{"compound": "tetragonal Pt2Ni2GeSi", "space_group": "P4mm", "method": "HSE06 hybrid DFT", "V/N [Å3/atom]": 13.0}
{"compound": "trigonal Ga3As2Sb", "space_group": "P3m1", "method": "HSE06 hybrid DFT", "calculated band gap [eV]": 0.30}
{"compound": "trigonal SnMo3Se2Te6", "space_group": "P3m1", "method": "HSE06 hybrid DFT", "remark": "doubtful: it includes the strain energy of another functional's geometry", "E_form [eV/atom]": -0.26}
{"compound": "monoclinic Li2In2TeSe3", "space_group": "C2", "method": "HSE06 hybrid DFT", "remark": "without LO-TO splitting", "highest-frequency Γ mode without LO–TO splitting [cm⁻¹]": 332}
{"compound": "cubic CsRbV2N4", "space_group": "F-43m", "system": "-2% uniaxial strain along [110]", "method": "AM05", "V/N [Å3/atom]": 17.7}
{"compound": "ZrGe4SiN8", "space_group": "R3m", "method": "HSE06 hybrid DFT", "calculated direct gap E_g,dir [eV]": 2.719}
{"compound": "tetragonal Li2CaTiO4", "space_group": "I-42m", "method": "DFT (PBEsol)", "E_form [eV/atom]": -2.79}
{"compound": "Pb2TiNbO6", "space_group": "P4/mmm", "system": "+2% biaxial strain in the (001) plane", "method": "HSE06 hybrid DFT", "remark": "without LO-TO splitting", "highest-frequency Γ mode without LO–TO splitting [cm⁻¹]": 643}